DFT results

| Compound | Space group | Case | Theory | Electron affinity [eV] |
|---|---|---|---|---|
| LiBaBi | P4/nmm | (100) surface, 7.5 Å film | HISS | 2.08 |
| magnesium bismuthide | R3̄c | (0001) surface, 14.3 Å film | MS-PBEl | 4.56 |